Be2Cd3S3Te2 (space group R3m, #160) by GGA-PBEsol => softest optical mode frequency at q = 0 (negative if unstable) 26.84 cm^-1
NaAuZn2Sn (space group I4mm, #107), at the lattice parameters of SrAuZn2Sn by HISS => softest optical mode frequency at q = 0 (negative if unstable) 29.98 cm^-1
RhSbS (space group P213) by r²SCAN => softest optical mode frequency at q = 0 (negative if unstable) 112.3 cm^-1, κl,avg (300 K) 19.59 W/(m·K), average κL at 300 K (isotopically pure) 19.81 W/(m·K)
HfNiCuIn (space group F-43m) by HISS+SOC => softest optical mode frequency at q = 0 (negative if unstable) 133.7 cm^-1
A7 antimony, +1.5% (10-10) biaxial strain by HSE06 => softest optical mode frequency at q = 0 (negative if unstable) 125.8 cm^-1
CdZn2SeTe2 (space group P2) by r²SCAN => softest optical mode frequency at q = 0 (negative if unstable) 28.02 cm^-1
CaPtCuSi2 (space group I-4m2, #119) by GGA-PBEsol => softest optical mode frequency at q = 0 (negative if unstable) 95.52 cm^-1
Mg4O3S (space group I-42m, #121), P = 12 GPa by GGA-PBEsol => softest optical mode frequency at q = 0 (negative if unstable) 220.7 cm^-1, average electronic part of the relative permittivity 3.822, n∞ (orientational average) 1.955, birefringence Δn (ne − no) 0.063
CaAu (space group Cmcm, #63) by HSE06 => softest optical mode frequency at q = 0 (negative if unstable) 59.99 cm^-1
HfZr2Ru3 (space group P4/mmm, #123), uniaxially strained by -1.5% along [001] by GGA-PBEsol => softest optical mode frequency at q = 0 (negative if unstable) 79.77 cm^-1
rocksalt calcium oxide, +1.6% (111) biaxial strain by LDA => softest optical mode frequency at q = 0 (negative if unstable) 273.1 cm^-1, average electronic part of the relative permittivity 3.865, n∞ (orientational average) 1.966, birefringence Δn (ne − no) -0.011 [lab value: unstrained CaO (Fm-3m): electronic permittivity = 3.28 (square of refractive index); unstrained CaO (cubic, Fm-3m): refractive index = 1.83 (at 589 nm, light microscopy)]
Ag2In2Se3S (space group Pm, #6), [010] axis strained by +2%, remaining dimensions unchanged by r²SCAN => softest optical mode frequency at q = 0 (negative if unstable) 16.71 cm^-1